1. TaMo2B2 (P4/mbm), r2SCAN structure: DFT (r2SCAN) average Fermi velocity 5.38 ×10⁵ m/s
2. gaseous trichloro(propyl)silane (Si(nPr)Cl3), C atom (bonded to 3 H and C), isolated molecule: r²SCAN on r²SCAN+rVV10 geometries ground-state q_Bader(C) 0.08 e, Bader atomic charge q(C) in the core-hole final state, hole charge counted -1.10 e
3. the gas-phase dissociative ionization e⁻ + CH3CHF → CH3CH⁺ (rearranged) + F + 2 e⁻, parent molecule: 1-fluoroethyl radical: ωB97M-V//ωB97X-D3(BJ) (remark: not checked against measurements) thermochemical threshold at 0 K 12.42 eV
4. Zr(NMe2)4 adsorbed on a free monolayer of MoS2, coverage 0.72 per nm², intact: RPBE-D3//r²SCAN+rVV10 (remark: not checked against measurements) adsorption energy (negative if bound) -0.85 eV
5. NH2 adsorbed on Si-terminated tetragonal MoSi2(112) precovered with 9.7 N per nm², 1.24 nm² cell: rev-vdW-DF2 (remark: the surface itself rearranges; the layer has a lower arrangement that the search missed; may include a further rebuilding of the surface) d_min(N–Si), adsorbate N to surface Si 1.70 Å, maximum N-H bond length within the adsorbate 1.02 Å
6. the reaction cyclo[C(CHCH2)CHCHCHCHCH]* + O* → cyclo[C(CHCH)CHCHCHCHCH]* + OH* on Ru(10-11): optB88-vdW//rev-vdW-DF2 (remark: the same calculation in rev-vdW-DF2 missed its lab check) transition-state energy relative to the separately adsorbed reactants 1.47 eV
7. bare Co(0001) substrate, ordered monolayer of the phosphonic acid C11H25O3P (R-PO(OH)2 → RPO3H* + ½ H2, R = undecyl), 3.17 molecules per nm², 1 per cell: r²SCAN+rVV10 on rev-vdW-DF2 geometries (remark: not checked against measurements) energy of reaction per attached molecule starting from the unfunctionalised substrate and the gas (negative if downhill) -2.60 eV, substrate workfunction (WF) before SAM deposition 5.11 eV
8. amorphous phase of In-Ga-Zn-O with 5:1:6 cation stoichiometry, Zn atom (bonded to 4 O at 1.96 to 2.10 Å), defect-free, quenched sample 4: DFT (r2SCAN) (remark: such values missed their lab check; a learned potential made the glass) QCC C_Q for Zn-67 16.6 MHz, asymmetry parameter η of the electric field gradient tensor 0.60
9. 8-formula-unit SrTiO3 perovskite supercell with 4 Ca substituted for Sr, one quasi-random cell, (001) film at +2% biaxial strain, space group Pm, pseudocubic axes a ≤ b, single domain at 0 K and fixed strain: r²SCAN+rVV10 with PBEsol's Born charges and ε∞ (remark: this method missed its lab check; the perovskite cell's tilts and polarity may come from its cation order; for one orientation of the dopants; the cell is polar, so this may be a frozen ferroelectric's response; omits the quantum motion that keeps real SrTiO3 non-polar) isotropic average of the static dielectric tensor 62.3, total (electronic + ionic) out-of-plane dielectric constant 64.4, static ε_r (E ∥ a) 33.4, total (electronic + ionic) dielectric constant along b 89.0, static dielectric constant along c 64.4
10. reaction TiF* → Ti* + F* on Si/Ti-terminated C54-TiSi2(131) (axes a < b < c): rev-vdW-DF2 (remark: this method missed its lab check) forward activation barrier from the adsorbed reactant 1.24 eV
11. parallel-stacked bilayer PtS2 (AbC AbC), sites lettered from the bottom, anions in capitals: optB86b-vdW (remark: not checked against measurements) VBM relative to the vacuum level above -5.810 eV, E_CBM w.r.t. the vacuum above the top surface -4.939 eV
12. oxygen interstitial defect in a-Ga-Zn-O, Ga/Zn = 1/1, at a site where it rests at charge 0 as a peroxide ion, with O bonded to Zn at 1.96 Å, Zn at 1.98 Å, and O bonded to Ga at 1.91 Å, Zn at 2.17 Å: HSE06 (relaxed in HSE06) (remark: a learned potential made the glass; not checked against measurements, and a related check on crystals missed; one site in one model) (0/-) thermodynamic transition level below the conduction band edge 1.09 eV, (-/2-) thermodynamic transition level below the conduction band edge 1.54 eV, (0/2-) thermodynamic transition level above the valence band edge 1.88 eV, acceptor ionization energy (0/-) 2.10 eV, (-/2-) thermodynamic transition level above the valence band edge 1.66 eV
13. bixbyite In2O3 (Ia-3), Ce on In's site, on the 24d site with 6 O neighbours at a mean 2.19 Å: hybrid DFT (HSE06) (remark: a lower state may be missing; a further charge may be stable; not checked against measurements) most positive thermodynamically stable charge state 1 e, lowest stable charge state q 0.00 e
14. aqueous speciation reaction [Zr(OH)4(H2O)2] + Br⁻ + H⁺ = [ZrBr(OH)3(H2O)2] + H2O: PBE0-D3(BJ)/SMD//B3LYP-D4 with 12 explicit outer waters (remark: not checked against measurements, and ωB97M-V/SMD's mean absolute error on binding constants is 1.8 log units) log K_eq at 25 °C 0.7
15. amorphous InGaZnO4, Ga atom (bonded to 4 O; 3.57 Å from the defect) at an O vacancy holding one H (charge +1; as H on metal; the missing O was bonded to 3 In and 1 Zn; nearest metals Zn at 1.8 Å, In at 2.1 Å, In at 2.4 Å, In at 2.5 Å and Ga at 3.6 Å): DFT (r2SCAN) (remark: such values missed their lab check; a learned potential made the glass) ⁷¹Ga QCC (C_Q) -12.5 MHz, asymmetry parameter η of the electric field gradient tensor 0.80
16. neutral F atom interacting with a neutral Au atom in vacuum, lowest electronic state found, classical scattering by the repulsive part of the potential, by centre-of-mass energy: scalar-relativistic CCSD(T) (remark: not checked against measurements) MTCS at 100 eV 3.21 Å², MTCS at 300 eV 1.98 Å², MTCS at 1000 eV 1.04 Å², MTCS at 3000 eV 0.511 Å²
17. amorphous phase of In-Ga-Zn-O with 5:1:3 cation stoichiometry, O atom (bonded to 2 In and 2 Zn; 2.63 Å from the defect) at an O vacancy (charge 0; the missing O was bonded to 4 In; nearest metals In at 1.7 Å, In at 1.9 Å, In at 2.1 Å, In at 2.6 Å and Zn at 3.2 Å): DFT (r2SCAN) (remark: such values missed their lab check; a learned potential made the glass; it may ionize in a larger cell) ¹⁷O quadrupole coupling C_Q (eQV_zz/h) 1.43 MHz, asymmetry parameter η of the electric field gradient tensor 0.80
18. pristine (0001) facet of α-Al2O3, etch step *OH + *OH → *O + H2O(g) (H2O forming from OH and a neighbouring OH; once the site has reacted with 2 HBr), 1.37 nm² cell: HSE06-D3(BJ)//r²SCAN+rVV10 theoretical gap between the highest occupied and lowest unoccupied levels of the thin slab at the TS, including surface states 4.99 eV, theoretical E_g (thin slab with surface states, after the step, any gaseous product desorbed) 4.77 eV, slab HOMO energy vs. vacuum after reaction, with any gas-phase product removed -7.35 eV, E_LUMO of the reacted slab (E_vac = 0, any gas product removed) -2.58 eV
19. one Zn atom on free-standing pristine monolayer 1T-HfS2: r²SCAN+rVV10 (remark: this method missed its lab check; may not be converged) saddle-point energy for passing through, measured from the free-atom limit 3.23 eV, transition-state energy of through-layer migration, bulk zinc as reference 4.92 eV
20. the gas-phase dissociation SnF3(NH2)⁺ → SnF2(NH2)⁺ + F: ωB97M-V//ωB97X-D3(BJ) (remark: not checked against measurements; a structure keeps a stray imaginary mode) energy change on dissociation at 0 K 2.93 eV
21. electron-induced dipolar dissociation of gaseous GaBrI into Br⁻ and GaI⁺: B2GP-PLYP-D3(BJ)//ωB97X-D3(BJ) (remark: not checked against measurements) thermochemical threshold at 0 K 7.46 eV
22. Aurivillius-phase SrBi2Ta2O9 (Cmc2_1), Cd_Bi: DD-RSH-CAM (remark: this charge state isn't settled) nearest-neighbor Cd-O distance (charge state +1) 2.16 Å, distance of the Cd atom from the lattice site, charge +1 0.24 Å, nearest-neighbor Cd-O distance (charge state -1) 2.22 Å, distance of the Cd atom from the lattice site, charge -1 0.13 Å
23. (-111)-oriented monoclinic HfO2 after surface hydroxylation (2.3 × 10¹⁴ terminal and 2.3 × 10¹⁴ bridging OH groups/cm²), C atom (bonded to 2 H, C and Ru; one of 2 alike) of intact adsorbed tricarbonyl(2,3-dimethylbutadiene)ruthenium, coverage 0.76 per nm²: HSE06 ΔSCF on r²SCAN+rVV10 geometries (remark: its lab check passed, but had no case like this) C 1s binding energy (referenced to the vacuum level of the adsorbate-free surface, calibrated to one measured line) 289.81 eV
24. methylated a-SiO2 representing SiOCH, with surface densities of 2.8 nm⁻² for Si-CH3 and 1.4 nm⁻² for OH, reaction O-H* + Ru(EtCp)(dmpd) → O-Ru(EtCp)* + Hdmpd (Ru(EtCp)(dmpd) = (2,4-dimethylpentadienyl)(ethylcyclopentadienyl)ruthenium) at a full inhibitor layer of (dimethylamino)trimethylsilane (bound by SiMe3(NMe2) + H* → SiC3H9* + C2H7N; 0.7 per nm²), 1.45 nm² cell: optB88-vdW//r²SCAN+rVV10 (remark: not checked against measurements; one patch of a glass that a learned potential made; the slab may have a lower form) reaction energy from the separated reactants to the adsorbed products -0.31 eV, energy of the separated products relative to the separated reactants 1.46 eV
25. transition state of the gas-phase oxygen transfer MoCl4 + N2O → MoOCl4 + N2, triplet path: ωB97X-D3(BJ) modulus of the imaginary frequency ω‡ 800 cm-1, Hirshfeld partial charge summed over the first reactant's atoms 0.15 e, integrated spin density on the atoms of reactant 1 1.24
26. wurtzite ZnO, Ni_Zn, charge +1, 3 unpaired electrons, no free-carrier scattering, 1e20 defects/cm³: HSE06 (partly with r²SCAN force constants) + T-matrix and Boltzmann transport (remark: the same calculation in r2SCAN missed its lab check on dopants that give free carriers; the defect's scattering is probably a little low; leaves out scattering by the defect's spin or reorientation) lattice thermal conductivity perpendicular to the c axis at room temperature 49.3 W m⁻¹ K⁻¹, lattice thermal conductivity along the c axis at room temperature 50.7 W m⁻¹ K⁻¹
27. MgO (Fm-3m), C on Mg's site, charge -2, 2 unpaired electrons, C relaxed off the site, like an interstitial beside a vacancy, no free-carrier scattering: r²SCAN + T-matrix and Boltzmann transport (remark: this method missed its lab check on dopants that give free carriers; the defect's scattering is probably a little low; leaves out scattering by the defect's spin or reorientation) number density of defects degrading the 300 K lattice thermal conductivity by 10% 1.3e+19 cm^-3, number density of defects degrading the 300 K lattice thermal conductivity by 50% 1.6e+20 cm^-3
28. [Pb(NH2OH)(H2O)5]2+ = [Pb(NH2OH)(OH)(H2O)4]+ + H+ (aqueous), ligand, in any protonation state: hydroxylamine: LC-ωPBE-D3(BJ)/SMD//B3LYP-D4 with no outer waters and a literature proton hydration energy (remark: the same calculation in ωB97M-V/SMD missed its lab check; the method's mean absolute error on like measurements is 4.1 log units) pKa (25 °C) 8.1
29. Si–Si cleavage in SiH3-SiH3 (Si cluster model, etching species: NH3, solvent: water), 3 further explicit waters, etchant at 1 mol/L, direct path with no adduct: PBE0-D3(BJ)/SMD//B3LYP-D4 (remark: this method missed its lab check) ΔG(separated reactants → reactant complex) at 25 °C 28.2 kJ mol⁻¹, ΔG(INT) relative to isolated reactants (bond cleaved, new group on central atom, T = 25 °C) 130.7 kJ mol⁻¹, free energy of the second transition state (2 hydrogen transfers) with respect to the isolated reactants at 25 °C 138.7 kJ mol⁻¹, Gibbs free energy of the product complex relative to the separated reactants at 25 °C -21.1 kJ mol⁻¹
30. β-Si3N4, C_Si, charge +1, spin 1/2, about Cs symmetry, nucleus: N with 3 Si at 1.73 Å, 2.8 Å from the atom with the most spin, mean of 2 alike: DD-PBE0 on HSE06 geometries isotropic hyperfine parameter A_iso of ¹⁴N 1.26 MHz, ¹⁴N dipolar HFCC A_dip (A∥ = A_iso + 2A_dip) 1.11 MHz, quadrupolar coupling constant C_Q for nitrogen-14 -2.32 MHz, local spin population from Voronoi analysis 0.015 electrons
31. amorphous In-Ga-Zn oxide (In:Ga:Zn = 4:1:1), O atom (neighbours Zn at 1.92 Å (which has 4 O), In at 2.16 Å (6 O), In at 2.17 Å (6 O), In at 2.24 Å (5 O)), defect-free, quenched sample 4, 1 eV broadening, energy scale calibrated to ZnO's measured peak: LAK with a full core hole on r²SCAN geometries (remark: such values missed their lab check; a learned potential made the glass) X-ray absorption onset E_onset at the O K edge (0.25 Mb criterion) 532.13 eV, intensity-weighted mean energy of the O K-edge absorption (528–548 eV) 538.13 eV, photon energy of the 1st of 3 absorption maxima at the oxygen K edge 533.6 eV, O K-edge absorption peak energy (2nd of 3 peaks) 536.5 eV, position of the 3rd of 3 oxygen K-edge X-ray absorption peaks 538.2 eV
32. HI on Al/Sc-terminated Al3Sc(111): RPBE//rev-vdW-DF2 (remark: the same calculation in rev-vdW-DF2 missed its lab check) adsorption energy E_ads (negative = bound) -0.10 eV